According to r2SCAN+SOC, holes in tetragonal Zn₂GeSiP₄ (I4̄, no. 82) has a S at carrier concentration 1e+18 cm⁻³ and T = 900 K of 693 uV/K, a S at carrier concentration 1e+19 cm⁻³ and T = 900 K of 496 uV/K, a S at carrier concentration 1e+20 cm⁻³ and T = 900 K of 301 uV/K and a S at carrier concentration 1e+21 cm⁻³ and T = 900 K of 129 uV/K.
At the HSE06+SOC level, holes in Sr4Al6MoO16 (I-4m2) shows a S at carrier concentration 1e+18 cm⁻³ and T = 900 K of 708 uV/K, a S at carrier concentration 1e+19 cm⁻³ and T = 900 K of 510 uV/K, a S at carrier concentration 1e+20 cm⁻³ and T = 900 K of 313 uV/K and a S at carrier concentration 1e+21 cm⁻³ and T = 900 K of 127 uV/K.